First-principles data

[r2SCAN meta-GGA] Mn4Al11 (P-1), element: Al: principal component of the electric field gradient at the aluminum nucleus = -5.19 10²¹ V/m², asymmetry parameter of the electric field gradient at the aluminum site = 0.14, ²⁷Al quadrupolar coupling constant = 18.39 MHz, highest ²⁷Al NQR frequency = 5.49 MHz